First-principles data

crystal  symmetry  case  theory  result
YNiS3  Pnma  -3% biaxial strain in the (001) plane, other dimensions held  PBEsol  nearest-neighbor distance averaged over all atoms 2.337 Å; distance from nickel to the closest atom in its first coordination shell 2.249 Å; distance from Ni to its farthest first-shell neighbor 2.298 Å
Ca5P8  C2/m  +2% biaxial strain in the (001) plane, other dimensions held  HSE06  nearest-neighbor distance averaged over all atoms 2.464 Å; distance from phosphorus to the closest atom in its first coordination shell 2.155 Å; distance from P to its farthest first-shell neighbor 2.294 Å
TaWIr$_{6}$  P$\bar{6}$m2, hexagonal  +2% biaxial strain in the (0001) plane, other dimensions held  r2SCAN  nearest-neighbor distance averaged over all atoms 2.744 Å; distance from tantalum to the closest atom in its first coordination shell 2.769 Å; distance from Ta to its farthest first-shell neighbor 2.825 Å
TiNbNi$_{2}$Cu$_{2}$  P$\bar{3}$m1, trigonal  on the lattice of TiNbNi2Zn2  r2SCAN  nearest-neighbor distance averaged over all atoms 2.504 Å; mean Cu-site bond distance (CN = 11) 2.655 Å
SC16 gallium monoarsenide  -  +2.4% biaxial strain in the (001) plane, other dimensions held  r2SCAN  nearest-neighbor distance averaged over all atoms 2.429 Å; distance from gallium to the closest atom in its first coordination shell 2.429 Å; distance from Ga to its farthest first-shell neighbor 2.571 Å
LaSeH  P$\bar{6}$m2, hexagonal  on the lattice of LuSeH  HSE06  nearest-neighbor distance averaged over all atoms 2.413 Å; mean La-site bond distance (CN = 3) 2.170 Å
TaNb$_{3}$AsP$_{3}$  Cm, monoclinic  -4.5% biaxial strain in the (001) plane, other dimensions held  r2SCAN  nearest-neighbor distance averaged over all atoms 2.464 Å; distance from tantalum to the closest atom in its first coordination shell 2.456 Å; distance from Ta to its farthest first-shell neighbor 2.535 Å
Cu$_{2}$ZnGeSe$_{4}$ (CZGeSe)  Pmn2$_{1}$, orthorhombic  on the lattice of Cu2ZnSiSe4  r2SCAN  nearest-neighbor distance averaged over all atoms 2.376 Å; mean Ge-site bond distance (CN = 4) 2.384 Å
Rb$_{2}$Li$_{2}$RhO$_{4}$  C2/m, monoclinic  on the lattice of K2Li2RhO4  PBEsol  nearest-neighbor distance averaged over all atoms 2.058 Å; mean Rb-site bond distance (CN = 8) 2.807 Å
Mg$_{3}$Pb$_{4}$S$_{7}$  R$\bar{3}$m, rhombohedral  +2.25% shear strain between [1-100] and [0001]  HSE06  nearest-neighbor distance averaged over all atoms 2.788 Å; distance from lead to the closest atom in its first coordination shell 2.911 Å; distance from Pb to its farthest first-shell neighbor 2.976 Å
Pd$_{12}$In$_{2}$AlGa  I4/mmm, tetragonal  on the lattice of Ni12In2AlGa  PBEsol  nearest-neighbor distance averaged over all atoms 2.512 Å; mean Pd-site bond distance (CN = 12) 2.550 Å
bcc vanadium metal  -  +2.25% uniaxial strain along [111], other dimensions held  r2SCAN  nearest-neighbor distance averaged over all atoms 2.590 Å; distance from vanadium to the closest atom in its first coordination shell 2.590 Å; distance from V to its farthest first-shell neighbor 2.642 Å
CrPtF$_{6}$  P$\bar{3}$1c, trigonal  on the lattice of CoPtF6  r2SCAN  nearest-neighbor distance averaged over all atoms 1.923 Å; mean Cr-site bond distance (CN = 6) 1.904 Å
C6H8B2O4  P-1  +2.4% biaxial strain in the (010) plane, other dimensions held  HSE06+D3  nearest-neighbor distance averaged over all atoms 1.101 Å; distance from boron to the closest atom in its first coordination shell 1.368 Å; distance from B to its farthest first-shell neighbor 1.570 Å
Fe$_{2}$Pt$_{3}$Pd$_{7}$  C2/m, monoclinic  on the lattice of Fe2Pt3Ni7  r2SCAN  nearest-neighbor distance averaged over all atoms 2.549 Å; mean Pd-site bond distance (CN = 12) 2.581 Å
BaAuGa  Pnma, orthorhombic  on the lattice of CaAuGa  r2SCAN  nearest-neighbor distance averaged over all atoms 2.734 Å; mean Ba-site bond distance (CN = 16) 3.376 Å
D022 VPt$_{3}$  -  -3% uniaxial strain along [001], other dimensions held  r2SCAN  nearest-neighbor distance averaged over all atoms 2.723 Å; distance from platinum to the closest atom in its first coordination shell 2.723 Å; distance from Pt to its farthest first-shell neighbor 2.732 Å
MgCdZnHgS$_{4}$  Pmm2, orthorhombic  on the lattice of MgCdZnHgSe4  PBEsol  nearest-neighbor distance averaged over all atoms 2.553 Å; mean S-site bond distance (CN = 4) 2.577 Å
Sn$_{2}$PtTe$_{6}$  P$\bar{3}$m1, trigonal  -3.6% biaxial strain in the (10-10) plane, other dimensions held  r2SCAN+rVV10  nearest-neighbor distance averaged over all atoms 2.843 Å; distance from tellurium to the closest atom in its first coordination shell 2.684 Å; distance from Te to its farthest first-shell neighbor 3.453 Å
PtSSe  P6$_{3}$mc, hexagonal  on the lattice of HfSSe  r2SCAN+rVV10  nearest-neighbor distance averaged over all atoms 2.460 Å; mean Pt-site bond distance (CN = 6) 2.471 Å
Li3Dy  Fm-3m  on the lattice of Mg3Dy  PBEsol  nearest-neighbor distance averaged over all atoms 3.149 Å; mean Li-site bond distance (CN = 8) 3.149 Å
Ti5Ta  P-62m  +2.4% uniaxial strain along [0001], other dimensions held  r2SCAN  nearest-neighbor distance averaged over all atoms 2.916 Å; distance from tantalum to the closest atom in its first coordination shell 2.931 Å; distance from Ta to its farthest first-shell neighbor 2.932 Å
ZnN$_{2}$  C2/m, monoclinic  on the lattice of HgN2  r2SCAN  nearest-neighbor distance averaged over all atoms 1.870 Å
HNiOCl  Cm, monoclinic  spins 120° spiral  PBEsol  nearest-neighbor distance averaged over all atoms 1.564 Å
GaSCl  Amm2  +1.5% biaxial strain in the (001) plane, other dimensions held  HSE06+D3  nearest-neighbor distance averaged over all atoms 2.147 Å; distance from chlorine to the closest atom in its first coordination shell 2.124 Å; distance from Cl to its farthest first-shell neighbor 2.124 Å
Sn$_{9}$Si$_{2}$C  P3m1, trigonal  -2.4% uniaxial strain along [1-100], other dimensions held  r2SCAN  nearest-neighbor distance averaged over all atoms 2.556 Å; distance from carbon to the closest atom in its first coordination shell 2.199 Å; distance from C to its farthest first-shell neighbor 2.199 Å
Co$_{2}$AgAl  P4/mmm, tetragonal  on the lattice of Co2CuAl  PBEsol  nearest-neighbor distance averaged over all atoms 2.498 Å; mean Ag-site bond distance (CN = 12) 2.508 Å
LaYRe$_{2}$CSi$_{2}$  Cm, monoclinic  on the lattice of LaYFe2CSi2  r2SCAN  nearest-neighbor distance averaged over all atoms 2.263 Å; first-shell ⟨d⟩ at the Re site 1.917 Å
TiFe$_{2}$B$_{4}$  Immm, orthorhombic  on the lattice of TiIr2B4  PBEsol  nearest-neighbor distance averaged over all atoms 1.998 Å; mean Fe-site bond distance (CN = 7) 2.263 Å
TiPt$_{2}$SSe$_{5}$  Cm, monoclinic  on the lattice of HfPt2SSe5  HSE06+D3  nearest-neighbor distance averaged over all atoms 2.464 Å; mean Ti-site bond distance (CN = 6) 2.529 Å
Sc$_{3}$TiO  Pm$\bar{3}$m, cubic  on the lattice of Sc3SnO  r2SCAN  nearest-neighbor distance averaged over all atoms 2.401 Å; mean Ti-site bond distance (CN = 12) 3.135 Å
BaAg2GeSe2Te2  Fmm2  on the lattice of BaAg2SiSe2Te2  HSE06  nearest-neighbor distance averaged over all atoms 2.647 Å; mean Ge-site bond distance (CN = 4) 2.459 Å